{"formula": "bare Mo(110)", "case": "surface Mo atom (bonded to H and 10 Mo; level with the adsorbate-free surface's top heavy atom; one of 2 alike) beside reacted HF (split into F (on Mo) and H (on Mo)), coverage 0.89 per nm²", "xc": "r2SCAN+rVV10", "remark": "other products may be lower", "internuclear distance of the molybdenum-hydrogen bond [angstrom]": 1.91, "shortest Mo–Mo bond length [angstrom]": 2.66, "longest Mo-Mo bond distance [angstrom]": 3.14}